Ag$_{6}$Pt (space group I4/mmm, #139) by EAM (force field) (remark: without LO-TO splitting) -> top optical phonon 174 cm⁻¹
AlCdCu$_{4}$ (space group C2/m, #12) by PET-OMAD-S (machine-learned potential) (remark: without LO-TO splitting) -> top optical phonon 293 cm⁻¹
Ti6GeSb (space group Pm-3) by PBEsol (remark: without LO-TO splitting) -> top optical phonon 315 cm⁻¹
Pb$_{2}$TiMnLa (space group I$\bar{4}$m2, #119) by LDA (remark: not the ground state; doubtful; without LO-TO splitting) -> top optical phonon 246 cm⁻¹
HgZnSSe (space group P63mc) by PET-OMat-S (machine-learned potential) (remark: without LO-TO splitting) -> top optical phonon 304 cm⁻¹
CuSrSF (space group P4/nmm, #129) by PBEsol (remark: without LO-TO splitting) -> top optical phonon 327 cm⁻¹
BiAsO$_{4}$ (space group I4$_{1}$/amd, #141) by PBEsol (remark: without LO-TO splitting) -> top optical phonon 814 cm⁻¹
MoLu$_{2}$O$_{6}$ (space group I$\bar{4}$2m, #121) by PBEsol (remark: without LO-TO splitting) -> top optical phonon 943 cm⁻¹